Simulation summary

Ta2Ru in P4/mmm, (110) surface, 9.0 Å film | r2SCAN+D3(BJ) | vacuum work function: 4.5 eV
Sr2In3Bi2 (100) surface in C2/m, monoclinic, 5.6 Å slab | r2SCAN (remark: doubtful) | vacuum work function: 3.4 eV
NiV2Se6 in C2/m, monoclinic, two-dimensional (2D) nanosheet, 1-layer-thick film | r2SCAN+D3(BJ) | vacuum work function: 5.3 eV
IrRh2, (001) film, about 11 Å thick | LDA | vacuum work function: 5.4 eV
TiWCu, (100) slab, about 8 Å thick, orientation given in the ordered crystal's axes, with nickel in place of the outermost copper | r2SCAN | vacuum work function: 3.9 eV
Sc2HfNiCu2Al3 in Amm2, (010) surface, 12.0 Å film | mBEEF | vacuum work function: 3.6 eV
IrZn2Ge, (0001) slab, about 8 Å thick, orientation given in the ordered crystal's axes, with mercury in place of the outermost zinc | TASK | vacuum work function: 5.2 eV
Hf2GaC (11-20) surface in R-3m, rhombohedral, 9.8 Å slab | rev-vdW-DF2 | vacuum work function: 3.6 eV
SrAgGe3 in I4mm, (100) surface, 9.1 Å film | MS-B86bl | vacuum work function: 3.6 eV
TiNi2Si3 (101) surface in I4/mmm, tetragonal, 7.3 Å slab | AM05 | vacuum work function: 4.4 eV
CaTi2N3 in Immm, (010) surface, 4.1 Å film | r2SCAN | vacuum work function: 2.2 eV
Sc2GaSn3 (001) surface in I41/amd, tetragonal, 15.1 Å slab | optPBE-vdW | vacuum work function: 4.2 eV